diamond cubic Si (Fd-3m, #227), tellurium–sulfur complex (Te_Si–S_Si), lowest-energy structure taken separately for each charge | HSE06 | relaxation volume (charge +2, Fermi level at the valence band top) 13.2 Å³ | relaxation volume (charge +2, Fermi level at the conduction band bottom) 7.5 Å³ | slope of the formation energy with tensile biaxial strain in the (001) plane (charge +2, Fermi level at the valence band top) -101 meV/% | slope of the formation energy with tensile strain under uniaxial stress along [110] (charge +2, Fermi level at the valence band top, minimum over orientations) -98 meV/% | slope of the formation energy with tensile strain under uniaxial stress along [110] (charge +2, Fermi level at the valence band top, maximum over orientations) 4 meV/%
c-BN, beryllium–beryllium complex (Be_B–Be_B), lowest-energy structure taken separately for each charge | HSE06 (remark: the pair may not be bound; not checked against measurements) | relaxation volume (charge -2, Fermi level at the valence band top) 5.8 Å³ | relaxation volume (charge -2, Fermi level at the conduction band bottom) 4.7 Å³ | slope of the formation energy with tensile biaxial strain in the (001) plane (charge -2, Fermi level at the valence band top, minimum over orientations) -236 meV/% | slope of the formation energy with tensile biaxial strain in the (001) plane (charge -2, Fermi level at the valence band top, maximum over orientations) -212 meV/% | slope of the formation energy with tensile strain under uniaxial stress along [110] (charge -2, Fermi level at the valence band top, minimum over orientations) -119 meV/% | slope of the formation energy with tensile strain under uniaxial stress along [110] (charge -2, Fermi level at the valence band top, maximum over orientations) -100 meV/%